| crystal | space group | method | remark | formation energy [eV/atom] |
|---|---|---|---|---|
| Ba₂ReH₇ | No. 8 | HSE06 hybrid DFT | - | -0.5 |
| Cu2In2SO3 | Cm | r2SCAN meta-GGA | - | -1.0 |
| CsRb₃As₄H₄ | No. 1 | HSE06 hybrid DFT | - | -0.3 |
| In₈PAs₃Sb₄ | No. 160 | MS0 | doubtful: it includes the strain energy of another functional's geometry | -0.2 |
| Ba₂FeO₃ | No. 71 | DFT (PBEsol) | - | -2.2 |
| Zr₃HfCN₃ | No. 99 | r2SCAN meta-GGA | - | -1.7 |
| CaPd₂Au₄ | No. 139 | r2SCAN meta-GGA | - | -0.5 |
| BaAu₂SnTe₂Se₂ | No. 5 | DFT (PBEsol) | doubtful: it relaxed to a cell whose proportions differ from the given one's by over 8% | -0.6 |
| GeSi₅C₅Sn | No. 156 | optB88-vdW | doubtful: it includes the strain energy of another functional's geometry | 0.3 |
| BaPt₄In | No. 216 | optB86b-vdW | - | -0.6 |
| CaAlSbO | No. 186 | AM05 | doubtful: it includes the strain energy of another functional's geometry | -1.6 |
| MgLuCuP₂ | No. 156 | HSE06 hybrid DFT | doubtful: it includes the strain energy of another functional's geometry | -1.0 |
| Au₂ZnSiS₂Se₂ | No. 5 | HSE06 hybrid DFT | - | -0.4 |
| Cd₂SnSiAs₄ | No. 82 | WC | doubtful: it includes the strain energy of another functional's geometry | -0.1 |
| Au₂CuAl | No. 65 | DFT-LDA | doubtful: it includes the strain energy of another functional's geometry | -0.3 |
| Mg₂ZrTi | No. 99 | r2SCAN meta-GGA | - | 0.0 |